Calculated properties

With r2SCAN with HSE06 band edges, we obtain for Ba₃Ir on top of a-Al₂O₃ (remark: a learned potential made the glass; doubtful) a Schottky barrier Φ_p of 5.092 eV.
Calculations on PbClF (001)/AcBr₃ (10-11) with r2SCAN+rVV10 with HSE06 band edges yield a VBO (PbClF − AcBr₃) of -0.74 eV.
Calculations on I41/amd Sn(110) on P-4m2 Si3Ge(210) [diamond structure (310)] with r2SCAN+rVV10 (remark: this method failed a lab check: work of separation) yield a work of separation (WoS) of 1.58 J/m².
With r2SCAN with HSE06 band edges, we obtain for Mg on InAs(001) (remark: this method failed a lab check: a barrier's change between two contacts on one III–V crystal; this method failed a lab check: a barrier's change between two nitrides or other such compounds on Si or Ge) a Schottky barrier Φ_n of -0.72 eV and a Schottky barrier Φ_p of 0.97 eV.
With DFT-r2SCAN, we obtain for the Si (001)/Ni interface an interface energy E_int of -1.03 J/m².
With r2SCAN+rVV10, we obtain for the Ni₃Se₂ (10-11)/Gd₂O₃ (110) interface a shortest interatomic distance across the interface of 1.86 angstrom and an interfacial dipole shift of 1.42 eV.
With r2SCAN+rVV10, we obtain for P4/mbm YB4(110) on Fm-3m CaF2(111) (remark: this method failed a lab check: work of separation) a work of separation (WoS) of 0.85 J/m².
With r2SCAN+rVV10 with HSE06 band edges, we obtain for Au (111) on a BN (110) (zinc blende type) substrate a Schottky barrier Φ_n of 2.31 eV.